With DFT-r2SCAN, we obtain for interstitial Ir (Ir_i) in β-Si3N4 (net charge -1 e) (remark: such values missed their lab check) an initial-state N 1s core-level binding energy shift relative to the pristine crystal for an atom 3.3 Å from the defect center of -0.30 eV and a N 1s core-electron binding energy shift ΔCEBE referenced to defect-free bulk (initial-state model, mean of 3 atoms at a distance of 4.0 Å from the defect centre) of -0.62 eV.